Relaxed structures from a DFT study of a Si vacancy near the interface of Al2O3 on 4H-SiC(0001)

They can include metastable forms and reference structures, such as a clean host or a free molecule. Learned potentials proposed many of the starting structures, and made any amorphous part.

A periodic cell (Al50C75H4O81Si74, charge -3, net moment 3 μB), relaxed in r2SCAN:
284
Lattice="11.0974 0 0 -0.4268 11.0892 0 0.2194 0.2714 24.2736" pbc="T T T"
Si 3.899 9.063 0.109
C 5.669 9.617 0.083
C 8.185 0.782 0.172
C 4.269 4.392 0.19
C 6.468 6.64 0.195
C 0.471 8.191 0.232
C 0.045 0.102 0.349
C 5.155 1.469 0.336
C 10.325 3.089 0.269
C 7.295 3.719 0.28
C 3.463 7.36 0.335
C 8.693 8.886 0.299
C 2.21 2.278 0.404
C 1.297 5.223 0.44
C 9.453 5.97 0.475
Si 6.475 0.213 0.794
Si 8.596 2.501 0.834
Si 4.721 6.166 0.784
Si 6.873 8.388 0.767
Si 0.446 1.839 0.936
Si 5.578 3.23 0.87
Si 7.702 5.445 0.913
Si 1.789 7.004 0.876
Si 8.99 10.663 0.927
Si 3.491 0.992 1.044
Si 2.638 4.018 1.04
Si 9.921 7.688 1.035
Si 0.889 9.874 0.96
C 2.777 10.203 1.029
Si 10.703 4.738 1.104
C 3.353 9.638 2.399
C 7.059 8.47 2.64
C 6.414 0.273 2.734
C 4.69 5.987 2.666
C 0.445 1.815 2.832
C 8.568 2.51 2.773
C 5.579 3.242 2.788
C 7.709 5.457 2.814
C 1.712 6.974 2.809
C 0.736 9.944 2.85
C 8.942 10.666 2.821
C 3.412 1.158 2.889
C 2.574 4.043 2.89
C 10.69 4.739 2.935
C 9.86 7.689 2.891
Si 1.703 0.566 3.447
Si 9.826 1.292 3.431
Si 6.852 1.998 3.384
Si 6.009 4.982 3.427
Si 3.034 5.791 3.439
Si 8.114 7.185 3.431
Si 2.075 8.717 3.383
Si 7.234 10.135 3.405
Si 4.267 10.94 3.368
Si 3.877 2.831 3.479
Si 0.882 3.514 3.498
Si 8.965 4.227 3.46
Si 0.042 6.477 3.498
Si 10.195 9.436 3.478
C 1.724 0.55 5.343
C 9.838 1.288 5.34
C 6.85 2.01 5.309
C 6.003 4.979 5.332
C 3.022 5.739 5.343
C 8.128 7.197 5.336
C 2.163 8.691 5.3
C 7.27 10.144 5.314
C 4.286 10.882 5.282
C 3.877 2.783 5.367
C 0.887 3.504 5.38
C 8.979 4.234 5.358
C 0.031 6.466 5.382
C 5.148 7.936 5.403
C 10.249 9.424 5.366
Si 6.418 0.277 5.919
Si 3.445 1.034 5.927
Si 5.59 3.264 5.949
Si 4.739 6.254 5.927
Si 6.81 8.416 5.925
Si 3.897 9.141 5.901
Si 0.88 9.906 5.941
Si 0.45 1.775 5.962
Si 8.546 2.509 5.953
Si 2.602 4.018 5.967
Si 10.694 4.736 5.972
Si 7.699 5.478 5.955
Si 1.75 6.966 5.954
Si 9.828 7.696 5.964
Si 8.966 10.647 5.952
C 6.42 0.282 7.827
C 3.448 1.034 7.828
C 5.594 3.258 7.849
C 3.864 9.176 7.848
C 0.888 9.896 7.84
C 8.983 10.65 7.847
C 0.459 1.767 7.851
C 8.549 2.51 7.856
C 2.599 3.998 7.862
C 10.698 4.729 7.863
C 7.716 5.478 7.853
C 4.731 6.202 7.863
C 1.747 6.949 7.857
C 9.845 7.696 7.853
C 6.864 8.429 7.861
Si 5.159 1.528 8.445
Si 8.117 0.775 8.465
Si 2.175 2.267 8.458
Si 10.266 2.994 8.46
Si 7.289 3.769 8.492
Si 4.314 4.489 8.476
Si 1.315 5.221 8.481
Si 9.42 5.977 8.479
Si 6.437 6.705 8.491
Si 3.459 7.448 8.474
Si 0.46 8.171 8.473
Si 8.556 8.921 8.48
Si 5.575 9.647 8.486
Si 2.595 10.399 8.465
Si 10.703 11.121 8.456
C 5.162 1.535 10.325
C 10.26 2.976 10.344
C 10.716 11.106 10.35
C 8.111 0.767 10.373
C 2.182 2.265 10.371
C 7.301 3.781 10.425
C 4.315 4.471 10.385
C 1.315 5.196 10.396
C 9.443 5.986 10.358
C 6.453 6.693 10.397
C 3.449 7.441 10.391
C 0.475 8.157 10.38
C 8.567 8.926 10.37
C 5.577 9.649 10.428
C 2.596 10.409 10.377
Si 0.463 1.751 10.922
Si 8.55 2.491 10.918
Si 6.398 0.295 11.011
Si 3.468 1.042 10.957
Si 5.597 3.243 10.98
Si 2.609 3.983 10.967
Si 10.677 4.712 10.975
Si 4.747 6.207 10.982
Si 1.746 6.91 10.984
Si 9.854 7.707 10.991
Si 3.864 9.166 11.004
Si 0.902 9.879 10.976
Si 8.994 10.641 10.951
Si 7.772 5.527 11.076
Si 6.87 8.41 11.053
H 0.491 1.709 12.4
H 4.697 6.175 12.479
O 3.591 1.116 12.625
O 8.454 2.425 12.584
O 2.744 3.973 12.649
O 10.561 4.624 12.56
O 9.775 7.864 12.649
O 0.911 9.702 12.633
O 9.105 10.714 12.593
O 6.216 0.413 12.66
O 5.57 3.119 12.661
O 8 5.679 12.712
O 1.848 6.858 12.651
O 6.936 8.274 12.657
O 3.732 9.276 12.671
Al 3.917 2.789 13.602
Al 8.129 7.39 13.616
Al 4.28 10.926 13.593
Al 6.923 2.26 13.708
Al 9.316 4.069 13.68
Al 2.114 8.479 13.657
Al 10.22 9.386 13.719
Al 9.601 1.002 13.815
Al 2.599 5.403 13.914
O 10.32 2.595 14.196
O 10.52 11.076 14.482
O 7.981 0.983 14.629
O 4.968 1.688 14.635
O 7.694 3.716 14.586
O 3.948 4.324 14.718
O 2.958 7.067 14.71
O 8.784 8.821 14.671
O 2.799 10.18 14.697
O 2.061 1.693 14.799
O 0.574 8.711 14.762
O 1.276 4.569 14.917
Al 1.163 11.043 14.859
Al 0.736 2.816 15.052
O 9.73 5.195 15.064
O 5.251 10.36 15.17
O 7.604 6.783 15.291
Al 7.85 5.071 15.763
Al 6.73 11.147 15.84
Al 0.134 5.528 15.898
Al 3.953 9.534 16.113
Al 4.698 1.3 16.336
Al 8.201 8.343 16.294
Al 4.444 4.324 16.408
Al 2.98 7.121 16.471
O 1.073 6.858 16.619
Al 0.502 8.609 16.566
O 0.757 10.597 16.617
O 11.123 2.371 16.66
O 4.659 7.934 16.73
O 6.205 4.25 16.774
O 6.357 1.327 16.884
O 2.433 8.813 16.946
O 7.515 9.996 16.897
O 3.911 2.729 17.049
O 3.276 5.485 17.215
O 9.853 8.468 17.152
O 3.648 10.952 17.238
O 8.772 5.04 17.331
Al 0.365 0.873 17.494
O 0.246 4.736 17.508
Al 9.972 3.569 17.651
O 8.577 2.489 17.79
Al 6.876 2.814 17.763
O 7.316 7.504 17.812
Al 2.026 10.365 18.019
Al 1.787 5.207 18.249
Al 5.497 7.744 18.324
O 1.926 0.997 18.387
Al 8.573 6.399 18.438
O 9.835 11.264 18.513
Al 3.157 2.233 18.57
O 0.776 9.036 18.691
Al 7.311 10.216 18.696
O 5.663 9.525 18.864
Al 10.066 8.909 18.961
O 2.198 3.638 19.073
O 4.53 1.421 19.322
Al 9.233 1.427 19.334
O 10.417 2.867 19.252
O 7.559 0.744 19.357
O 6.305 3.289 19.445
O 9.85 7.149 19.413
O 3.761 7.713 19.366
O 5.604 6.216 19.46
Al 4.517 10.767 19.45
O 1.572 6.326 19.594
Al 2.03 8.05 19.573
O 8.479 9.345 19.67
O 2.882 10.045 19.726
O 8.241 5.371 19.833
Al 6.602 4.916 20.041
Al 0.781 3.183 20.076
Al 5.817 1.918 20.663
Al 4.458 6.835 20.727
O 1.297 1.788 20.93
Al 9.386 6.247 20.994
O 9.709 1.079 21.123
O 5.101 11.189 21.103
O 0.601 4.441 21.215
O 10.578 9.653 21.18
O 1.874 8.191 21.389
Al 1.467 6.064 21.488
Al 8.672 9.205 21.485
Al 2.67 9.763 21.548
Al 0.274 0.365 21.584
O 4.304 2.705 21.559
O 3.398 5.615 21.553
O 8.189 7.426 21.649
O 5.535 7.904 21.694
O 6.457 5.114 21.835
O 10.885 6.859 21.817
Al 2.779 1.695 21.918
O 7.253 2.314 21.855
O 7.411 10.353 21.95
O 9.223 4.699 22.125
O 1.824 11.118 22.143
Al 5.699 9.876 22.306
Al 8.416 0.932 22.397
Al 6.741 6.872 22.512
Al 7.649 3.937 22.611
Al 3.875 4.191 22.632
Al 0.009 8.468 22.592
O 3.931 9.647 22.688
Al 10.852 4.298 22.803
O 11.036 0.566 23.244
O 2.538 2.869 23.208
O 9.405 9.054 23.174
O 1.253 5.34 23.264
H 5.301 1.748 23.516
H 9.715 6.306 23.663

A periodic cell (Al50C75H4O81Si74, charge -2, net moment 4 μB), relaxed in r2SCAN:
284
Lattice="11.0974 0 0 -0.4268 11.0892 0 0.2194 0.2714 24.2736" pbc="T T T"
Si 3.92 9.102 0.105
C 5.675 9.617 0.088
C 8.193 0.778 0.168
C 4.277 4.395 0.191
C 6.481 6.637 0.187
C 0.48 8.19 0.219
C 0.06 0.1 0.346
C 5.162 1.47 0.333
C 10.33 3.083 0.27
C 7.301 3.715 0.273
C 8.705 8.886 0.281
C 2.219 2.28 0.397
C 1.299 5.213 0.43
C 3.476 7.358 0.398
C 9.463 5.966 0.465
Si 6.486 0.221 0.798
Si 8.603 2.498 0.832
Si 4.771 6.133 0.803
Si 6.891 8.387 0.764
Si 0.455 1.838 0.936
Si 5.591 3.227 0.872
Si 7.718 5.439 0.908
Si 1.742 6.987 0.89
Si 9 10.661 0.921
Si 3.501 0.999 1.045
Si 2.644 4.015 1.041
Si 9.925 7.687 1.022
Si 0.897 9.872 0.96
Si 10.703 4.73 1.101
C 2.794 10.194 1.05
C 3.348 9.669 2.436
C 7.057 8.471 2.635
C 6.419 0.282 2.734
C 4.702 6.041 2.684
C 0.45 1.821 2.83
C 8.574 2.514 2.769
C 5.584 3.253 2.786
C 7.717 5.46 2.807
C 1.726 6.984 2.806
C 0.743 9.95 2.848
C 8.948 10.669 2.815
C 3.415 1.172 2.888
C 2.58 4.055 2.888
C 10.696 4.743 2.93
C 9.867 7.694 2.88
Si 9.831 1.296 3.43
Si 6.86 2.009 3.386
Si 6.015 4.995 3.423
Si 3.044 5.797 3.441
Si 8.119 7.19 3.422
Si 2.071 8.726 3.401
Si 7.239 10.138 3.4
Si 4.275 10.969 3.384
Si 1.705 0.576 3.45
Si 3.882 2.843 3.48
Si 0.887 3.519 3.498
Si 8.97 4.23 3.459
Si 0.041 6.48 3.494
Si 10.198 9.44 3.475
C 1.727 0.556 5.342
C 9.841 1.293 5.337
C 6.854 2.016 5.307
C 6.005 4.984 5.326
C 3.023 5.743 5.34
C 8.133 7.201 5.328
C 2.163 8.695 5.303
C 7.273 10.149 5.309
C 4.29 10.893 5.287
C 3.88 2.789 5.366
C 0.89 3.509 5.377
C 8.983 4.239 5.354
C 0.037 6.471 5.375
C 5.149 7.94 5.439
C 10.252 9.429 5.362
Si 6.424 0.285 5.924
Si 3.445 1.043 5.933
Si 4.737 6.239 5.936
Si 6.834 8.426 5.929
Si 3.885 9.161 5.912
Si 0.878 9.914 5.946
Si 0.452 1.78 5.964
Si 8.551 2.514 5.954
Si 5.593 3.267 5.951
Si 2.602 4.02 5.97
Si 10.697 4.74 5.973
Si 7.703 5.482 5.954
Si 1.751 6.969 5.96
Si 9.833 7.701 5.963
Si 8.97 10.654 5.952
C 6.423 0.288 7.826
C 3.449 1.039 7.829
C 0.46 1.772 7.85
C 5.596 3.263 7.847
C 7.718 5.482 7.848
C 9.846 7.7 7.848
C 3.866 9.18 7.846
C 0.889 9.901 7.84
C 8.984 10.655 7.844
C 8.551 2.515 7.853
C 2.6 4.003 7.861
C 10.7 4.734 7.861
C 4.732 6.208 7.861
C 1.747 6.953 7.857
C 6.863 8.433 7.856
Si 5.16 1.533 8.448
Si 8.12 0.781 8.467
Si 2.175 2.272 8.461
Si 10.267 2.998 8.461
Si 7.291 3.773 8.493
Si 4.314 4.49 8.479
Si 1.314 5.225 8.484
Si 9.421 5.981 8.48
Si 6.44 6.708 8.491
Si 3.458 7.451 8.478
Si 0.46 8.176 8.476
Si 8.559 8.927 8.479
Si 5.577 9.654 8.489
Si 2.594 10.405 8.468
Si 10.704 11.127 8.459
C 5.162 1.54 10.325
C 10.26 2.98 10.343
C 10.716 11.11 10.349
C 8.111 0.772 10.372
C 2.182 2.27 10.371
C 7.302 3.785 10.422
C 4.315 4.476 10.384
C 1.314 5.199 10.396
C 9.443 5.99 10.356
C 6.453 6.698 10.392
C 3.449 7.445 10.39
C 0.475 8.161 10.379
C 8.566 8.93 10.365
C 5.576 9.653 10.424
C 2.596 10.413 10.376
Si 0.463 1.756 10.924
Si 8.549 2.495 10.92
Si 6.398 0.299 11.012
Si 3.468 1.047 10.958
Si 5.598 3.247 10.98
Si 2.608 3.987 10.968
Si 10.676 4.716 10.977
Si 4.748 6.212 10.983
Si 1.746 6.914 10.985
Si 9.853 7.711 10.991
Si 3.864 9.17 11.007
Si 0.901 9.883 10.978
Si 8.993 10.645 10.95
Si 7.771 5.532 11.075
Si 6.869 8.415 11.051
H 0.493 1.713 12.401
H 4.702 6.183 12.479
O 3.589 1.119 12.626
O 8.45 2.428 12.584
O 2.744 3.977 12.649
O 10.557 4.628 12.561
O 1.847 6.861 12.65
O 9.771 7.868 12.646
O 0.912 9.705 12.634
O 9.102 10.715 12.592
O 6.213 0.412 12.66
O 5.569 3.123 12.66
O 7.993 5.687 12.71
O 6.931 8.279 12.653
O 3.732 9.28 12.671
Al 3.92 2.794 13.601
Al 8.122 7.394 13.614
Al 4.276 10.927 13.594
Al 6.92 2.261 13.711
Al 9.317 4.065 13.682
Al 2.108 8.478 13.659
Al 10.213 9.387 13.72
Al 9.597 1.001 13.817
Al 2.593 5.401 13.919
O 10.319 2.593 14.193
O 10.514 11.074 14.484
O 7.977 0.984 14.631
O 4.97 1.691 14.634
O 7.692 3.716 14.586
O 3.942 4.323 14.72
O 2.95 7.064 14.714
O 8.774 8.825 14.669
O 2.795 10.18 14.702
O 2.057 1.687 14.809
O 0.568 8.708 14.76
O 1.271 4.565 14.923
Al 1.157 11.039 14.86
Al 0.733 2.811 15.056
O 9.725 5.194 15.067
O 5.242 10.366 15.179
O 7.6 6.785 15.29
Al 7.85 5.073 15.757
Al 6.728 11.146 15.842
Al 0.129 5.522 15.904
Al 3.944 9.53 16.116
Al 4.697 1.29 16.332
Al 8.193 8.342 16.289
Al 4.436 4.321 16.409
Al 2.97 7.117 16.474
O 1.067 6.853 16.627
Al 0.494 8.603 16.561
O 0.743 10.591 16.618
O 11.106 2.368 16.661
O 4.649 7.93 16.737
O 6.198 4.253 16.773
O 6.354 1.323 16.889
O 2.424 8.812 16.946
O 7.508 9.995 16.904
O 3.913 2.72 17.049
O 9.844 8.462 17.146
O 3.269 5.482 17.223
O 8.763 5.028 17.332
O 3.649 10.944 17.258
Al 0.348 0.867 17.491
O 0.239 4.731 17.519
Al 9.965 3.561 17.654
O 8.565 2.479 17.808
Al 6.867 2.821 17.752
O 7.311 7.498 17.811
Al 2.008 10.36 18.015
Al 1.781 5.203 18.255
Al 5.501 7.739 18.316
O 1.914 0.995 18.382
Al 8.57 6.393 18.431
O 9.814 11.261 18.514
Al 3.154 2.224 18.564
O 0.762 9.03 18.691
Al 7.301 10.214 18.702
Al 10.053 8.907 18.947
O 5.658 9.512 18.869
O 2.199 3.631 19.079
O 4.521 1.411 19.333
Al 9.213 1.428 19.334
O 10.411 2.856 19.258
O 7.532 0.737 19.39
O 6.3 3.28 19.441
O 9.845 7.146 19.408
O 3.744 7.723 19.396
Al 4.497 10.753 19.425
O 5.593 6.21 19.456
O 1.571 6.32 19.613
Al 2.008 8.057 19.593
O 8.471 9.341 19.674
O 2.859 10.047 19.723
O 8.232 5.372 19.832
Al 6.594 4.907 20.03
Al 0.782 3.154 20.069
Al 5.824 1.892 20.644
Al 4.459 6.826 20.721
O 1.301 1.758 20.929
Al 9.385 6.241 20.983
O 9.693 1.079 21.13
O 5.054 11.139 21.113
O 0.607 4.404 21.222
O 10.58 9.666 21.17
O 1.829 8.238 21.412
Al 1.454 6.023 21.477
Al 8.679 9.2 21.483
Al 2.687 9.789 21.541
Al 0.249 0.37 21.578
O 4.318 2.707 21.561
O 3.396 5.629 21.581
O 8.199 7.42 21.653
O 5.542 7.881 21.707
O 6.451 5.101 21.831
O 10.89 6.84 21.806
Al 2.791 1.705 21.917
O 7.238 2.295 21.857
O 7.402 10.334 21.957
O 9.219 4.686 22.118
O 1.894 11.137 22.202
Al 5.698 9.834 22.287
Al 8.397 0.92 22.392
Al 6.759 6.849 22.502
Al 0.051 8.465 22.548
Al 7.647 3.92 22.6
Al 3.896 4.186 22.626
O 3.92 9.535 22.706
Al 10.843 4.28 22.8
O 11.063 0.566 23.244
O 2.549 2.885 23.206
O 9.428 9.058 23.162
O 1.242 5.336 23.264
H 5.31 1.751 23.513
H 9.727 6.302 23.653

A periodic cell (Al50C75H4O81Si74, charge -1, net moment 5 μB), relaxed in r2SCAN:
284
Lattice="11.0974 0 0 -0.4268 11.0892 0 0.2194 0.2714 24.2736" pbc="T T T"
Si 3.922 9.099 0.091
C 5.675 9.612 0.091
C 8.194 0.776 0.166
C 4.278 4.386 0.187
C 6.485 6.636 0.183
C 0.485 8.187 0.214
C 0.067 0.098 0.34
C 5.164 1.466 0.329
C 10.329 3.079 0.27
C 7.303 3.713 0.27
C 8.721 8.889 0.267
C 2.221 2.276 0.389
C 1.299 5.207 0.426
C 3.476 7.352 0.392
C 9.465 5.965 0.463
Si 6.907 8.389 0.738
Si 6.489 0.218 0.792
Si 8.604 2.495 0.827
Si 4.775 6.123 0.773
Si 0.457 1.836 0.93
Si 5.595 3.221 0.864
Si 7.721 5.435 0.899
Si 1.739 6.982 0.881
Si 9.006 10.663 0.911
Si 3.502 0.995 1.036
Si 2.643 4.01 1.032
Si 9.933 7.685 1.01
Si 0.901 9.868 0.952
Si 10.703 4.726 1.097
C 2.799 10.188 1.053
C 3.347 9.672 2.435
C 7.098 8.483 2.614
C 6.42 0.28 2.733
C 4.691 5.99 2.663
C 0.452 1.819 2.826
C 8.574 2.513 2.768
C 5.582 3.244 2.781
C 7.717 5.459 2.805
C 1.729 6.982 2.802
C 0.746 9.951 2.844
C 8.956 10.668 2.808
C 3.413 1.17 2.883
C 2.581 4.047 2.882
C 10.696 4.742 2.928
C 9.873 7.696 2.873
Si 1.704 0.576 3.45
Si 9.833 1.299 3.43
Si 6.864 2.006 3.388
Si 6.026 4.97 3.424
Si 3.025 5.784 3.442
Si 8.137 7.181 3.421
Si 2.064 8.725 3.399
Si 7.25 10.153 3.399
Si 4.274 10.978 3.382
Si 3.88 2.837 3.481
Si 0.884 3.516 3.499
Si 8.974 4.227 3.46
Si 0.041 6.476 3.494
Si 10.203 9.44 3.474
C 1.727 0.556 5.341
C 9.841 1.294 5.335
C 6.854 2.016 5.308
C 6.006 4.983 5.325
C 3.021 5.742 5.34
C 8.134 7.2 5.326
C 2.161 8.693 5.303
C 7.274 10.151 5.308
C 4.29 10.894 5.287
C 3.879 2.788 5.365
C 0.889 3.508 5.376
C 8.982 4.239 5.354
C 0.037 6.471 5.373
C 10.252 9.429 5.36
C 5.147 7.943 5.549
Si 6.424 0.288 5.931
Si 3.441 1.046 5.939
Si 3.854 9.192 5.942
Si 0.874 9.918 5.95
Si 0.451 1.78 5.968
Si 8.551 2.514 5.959
Si 5.592 3.261 5.957
Si 2.597 4.014 5.975
Si 10.697 4.739 5.978
Si 7.707 5.479 5.962
Si 4.726 6.199 5.965
Si 1.747 6.968 5.968
Si 9.839 7.702 5.967
Si 6.874 8.439 5.957
Si 8.976 10.658 5.955
C 6.422 0.288 7.828
C 3.447 1.039 7.83
C 5.595 3.263 7.848
C 9.845 7.699 7.848
C 0.888 9.901 7.84
C 8.983 10.655 7.844
C 0.459 1.772 7.85
C 8.55 2.515 7.854
C 2.599 4.003 7.861
C 10.699 4.734 7.861
C 7.716 5.482 7.85
C 4.731 6.208 7.871
C 1.746 6.953 7.859
C 6.862 8.433 7.865
C 3.865 9.18 7.857
Si 8.12 0.782 8.473
Si 5.159 1.533 8.455
Si 2.172 2.272 8.467
Si 10.265 2.998 8.467
Si 7.29 3.772 8.501
Si 4.311 4.483 8.49
Si 1.312 5.223 8.491
Si 9.421 5.98 8.485
Si 6.443 6.704 8.503
Si 3.452 7.45 8.491
Si 0.458 8.176 8.482
Si 8.566 8.929 8.489
Si 5.577 9.659 8.501
Si 2.588 10.41 8.479
Si 10.703 11.129 8.464
C 5.16 1.54 10.327
C 10.258 2.98 10.345
C 8.109 0.772 10.374
C 2.181 2.27 10.372
C 7.298 3.786 10.425
C 4.313 4.476 10.389
C 1.312 5.199 10.397
C 9.44 5.991 10.357
C 6.45 6.698 10.395
C 3.447 7.445 10.394
C 0.473 8.16 10.38
C 8.565 8.931 10.367
C 5.574 9.653 10.426
C 2.594 10.412 10.379
C 10.715 11.11 10.351
Si 0.461 1.756 10.929
Si 8.547 2.496 10.926
Si 6.397 0.299 11.018
Si 3.466 1.047 10.964
Si 5.595 3.246 10.992
Si 2.604 3.987 10.976
Si 10.673 4.716 10.982
Si 4.746 6.211 10.992
Si 1.742 6.913 10.992
Si 9.851 7.71 10.997
Si 3.862 9.17 11.015
Si 0.899 9.881 10.984
Si 8.992 10.647 10.957
Si 7.77 5.532 11.082
Si 6.868 8.416 11.056
H 0.493 1.714 12.405
H 4.704 6.183 12.486
O 3.584 1.115 12.627
O 8.445 2.432 12.586
O 10.553 4.631 12.564
O 9.769 7.869 12.648
O 0.911 9.701 12.636
O 9.101 10.719 12.595
O 6.21 0.408 12.661
O 5.561 3.12 12.666
O 2.736 3.976 12.652
O 7.988 5.692 12.712
O 1.846 6.86 12.652
O 6.928 8.282 12.655
O 3.731 9.279 12.676
Al 3.896 2.783 13.619
Al 8.12 7.399 13.619
Al 4.277 10.928 13.603
Al 6.917 2.268 13.718
Al 9.317 4.066 13.691
Al 2.104 8.474 13.668
Al 10.218 9.385 13.728
Al 9.598 1.001 13.824
Al 2.591 5.402 13.927
O 10.32 2.594 14.192
O 10.525 11.078 14.479
O 7.976 0.987 14.632
O 4.967 1.684 14.636
O 7.691 3.72 14.589
O 3.936 4.322 14.724
O 2.947 7.066 14.718
O 8.772 8.833 14.669
O 2.795 10.19 14.706
O 2.068 1.71 14.794
O 0.565 8.694 14.762
O 1.267 4.572 14.926
Al 1.166 11.06 14.861
Al 0.731 2.821 15.056
O 9.723 5.197 15.072
O 5.243 10.365 15.185
O 7.6 6.79 15.293
Al 7.846 5.078 15.76
Al 6.73 11.147 15.843
Al 0.126 5.528 15.91
Al 3.946 9.531 16.122
Al 4.703 1.29 16.338
Al 8.193 8.347 16.289
Al 4.435 4.325 16.411
Al 2.97 7.119 16.479
O 1.07 6.852 16.643
Al 0.496 8.603 16.563
O 0.746 10.6 16.614
O 11.106 2.368 16.658
O 4.648 7.93 16.742
O 6.197 4.259 16.773
O 6.358 1.326 16.892
O 2.423 8.817 16.944
O 7.509 9.999 16.909
O 3.916 2.721 17.048
O 9.843 8.464 17.143
O 3.27 5.484 17.228
O 8.759 5.026 17.336
O 3.659 10.943 17.272
Al 0.345 0.87 17.493
O 0.235 4.732 17.523
Al 6.869 2.829 17.746
Al 9.964 3.56 17.653
O 8.566 2.476 17.809
O 7.313 7.5 17.812
Al 2.004 10.364 18.014
Al 1.778 5.21 18.255
Al 5.508 7.741 18.313
O 1.912 1.002 18.381
Al 8.573 6.397 18.43
O 9.813 11.257 18.517
Al 3.155 2.23 18.561
O 0.758 9.034 18.688
Al 7.296 10.218 18.704
Al 10.047 8.919 18.938
O 5.656 9.511 18.869
O 2.201 3.635 19.081
O 4.521 1.416 19.334
Al 9.208 1.43 19.329
O 10.412 2.85 19.255
O 7.524 0.741 19.403
O 6.305 3.283 19.438
O 9.845 7.155 19.409
O 3.731 7.734 19.411
Al 4.488 10.754 19.405
O 5.587 6.215 19.456
O 1.567 6.322 19.623
Al 1.994 8.063 19.601
O 8.466 9.345 19.675
O 2.849 10.059 19.721
O 8.23 5.38 19.835
Al 6.592 4.911 20.023
Al 0.786 3.143 20.061
Al 5.833 1.884 20.628
Al 4.454 6.83 20.719
O 1.303 1.747 20.927
Al 9.389 6.245 20.978
O 9.686 1.084 21.132
O 5.046 11.126 21.105
O 0.609 4.387 21.224
O 10.577 9.675 21.167
O 1.81 8.271 21.42
Al 1.452 6.001 21.472
Al 8.685 9.203 21.478
Al 2.696 9.811 21.532
Al 0.236 0.376 21.57
O 4.324 2.708 21.56
O 3.394 5.633 21.588
O 8.209 7.423 21.661
O 5.547 7.881 21.708
O 6.449 5.101 21.83
O 10.896 6.833 21.805
Al 2.796 1.708 21.912
O 7.234 2.292 21.86
O 7.402 10.328 21.966
O 9.218 4.685 22.119
O 1.92 11.148 22.232
Al 5.697 9.822 22.266
Al 8.389 0.919 22.386
Al 6.766 6.845 22.491
Al 0.078 8.467 22.523
Al 7.647 3.918 22.59
Al 3.902 4.183 22.613
O 3.922 9.519 22.702
Al 10.839 4.269 22.793
O 11.069 0.566 23.242
O 2.549 2.89 23.203
O 9.443 9.062 23.158
O 1.236 5.328 23.265
H 5.313 1.747 23.509
H 9.733 6.3 23.65
